Relaxed structures from a DFT study of AlH2(CH3) adsorbed on Al/Ru-terminated RuAl(110)

They can include metastable forms and reference structures, such as a clean host or a free molecule. Learned potentials proposed many of the starting structures, and made any amorphous part.

A slab (Al33CH5Ru32), relaxed in rev-vdW-DF2 with the first 32 atoms held:
71
Lattice="10.3674 0 0 -3.4558 9.7744 0 0 0 25" pbc="T T F"
Ru 0.864 1.222 6
Al 3.456 1.222 6
Ru 6.048 1.222 6
Al 8.639 1.222 6
Al 0 3.665 6
Ru 2.592 3.665 6
Al 5.184 3.665 6
Ru 7.776 3.665 6
Ru -0.864 6.109 6
Al 1.728 6.109 6
Ru 4.32 6.109 6
Al 6.912 6.109 6
Al -1.728 8.553 6
Ru 0.864 8.553 6
Al 3.456 8.553 6
Ru 6.048 8.553 6
Al 0 0 8.116
Ru 2.592 0 8.116
Al 5.184 0 8.116
Ru 7.776 0 8.116
Ru -0.864 2.444 8.116
Al 1.728 2.444 8.116
Ru 4.32 2.444 8.116
Al 6.912 2.444 8.116
Al -1.728 4.887 8.116
Ru 0.864 4.887 8.116
Al 3.456 4.887 8.116
Ru 6.048 4.887 8.116
Ru -2.592 7.331 8.116
Al 0 7.331 8.116
Ru 2.592 7.331 8.116
Al 5.184 7.331 8.116
Ru 0.857 1.224 10.218
Al 3.456 1.222 10.2
Ru 6.05 1.219 10.212
Al 8.636 1.218 10.209
Al 0 3.665 10.238
Ru 2.587 3.671 10.218
Al 5.184 3.665 10.215
Ru 7.781 3.66 10.218
Ru -0.857 6.106 10.218
Al 1.731 6.114 10.209
Ru 4.318 6.111 10.211
Al 6.912 6.109 10.2
Al -1.728 8.553 10.214
Ru 0.867 8.552 10.211
Al 3.456 8.552 10.221
Ru 6.045 8.554 10.212
Ru 2.619 0.008 12.291
Ru 7.78 0.006 12.296
Ru 4.321 2.415 12.291
Al 1.716 2.453 12.304
Al -1.714 4.878 12.305
Ru 6.047 4.915 12.291
Ru 2.588 7.324 12.297
Al 5.159 7.348 12.343
Ru 7.748 7.323 12.292
Al 1.753 9.757 12.343
Ru 9.465 2.389 12.424
Al 6.898 2.465 12.353
Ru 0.904 4.943 12.425
Al 3.471 4.865 12.352
Al -0.026 7.337 12.353
Al -3.43 9.769 12.353
H 9.223 2.036 14.029
H 1.162 5.304 14.024
Al 0.007 3.667 14.335
C 0.001 3.637 16.288
H 0.418 2.687 16.66
H -1.028 3.708 16.674
H 0.586 4.46 16.723

A slab (Al33CH5Ru32), relaxed in rev-vdW-DF2 with the first 32 atoms held:
71
Lattice="10.3674 0 0 -3.4558 9.7744 0 0 0 25" pbc="T T F"
Ru 0.864 1.222 6
Al 3.456 1.222 6
Ru 6.048 1.222 6
Al 8.639 1.222 6
Al 0 3.665 6
Ru 2.592 3.665 6
Al 5.184 3.665 6
Ru 7.776 3.665 6
Ru -0.864 6.109 6
Al 1.728 6.109 6
Ru 4.32 6.109 6
Al 6.912 6.109 6
Al -1.728 8.553 6
Ru 0.864 8.553 6
Al 3.456 8.553 6
Ru 6.048 8.553 6
Al 0 0 8.116
Ru 2.592 0 8.116
Al 5.184 0 8.116
Ru 7.776 0 8.116
Ru -0.864 2.444 8.116
Al 1.728 2.444 8.116
Ru 4.32 2.444 8.116
Al 6.912 2.444 8.116
Al -1.728 4.887 8.116
Ru 0.864 4.887 8.116
Al 3.456 4.887 8.116
Ru 6.048 4.887 8.116
Ru -2.592 7.331 8.116
Al 0 7.331 8.116
Ru 2.592 7.331 8.116
Al 5.184 7.331 8.116
Ru 0.841 1.19 10.173
Al 3.439 1.219 10.239
Ru 6.021 1.241 10.223
Al 8.617 1.221 10.2
Al 0.005 3.648 10.239
Ru 2.593 3.664 10.223
Al 5.181 3.683 10.239
Ru 7.776 3.665 10.237
Ru -0.837 6.09 10.223
Al 1.746 6.11 10.239
Ru 4.343 6.141 10.173
Al 6.934 6.109 10.2
Al -1.721 8.532 10.2
Ru 0.864 8.552 10.237
Al 3.449 8.574 10.2
Ru 6.048 8.553 10.203
Al 1.629 2.302 12.226
Al 3.556 5.028 12.225
Ru 7.755 0.015 12.292
Ru 9.417 2.393 12.304
Ru 6.135 4.938 12.304
Ru -2.571 7.316 12.292
Ru 2.611 7.429 12.304
Al 5.199 7.352 12.326
Ru -0.882 9.675 12.304
Al 6.896 9.753 12.326
Al 5.133 0.096 12.382
Al 6.804 2.459 12.382
Al -1.619 4.872 12.383
Al 0.051 7.234 12.383
Ru 4.19 2.534 12.467
Ru 0.993 4.795 12.468
H 4.226 2.504 14.129
H 0.907 4.852 14.124
Al 2.577 3.68 14.279
C 2.609 3.659 16.233
H 2.464 2.631 16.601
H 3.59 4 16.602
H 1.83 4.297 16.67
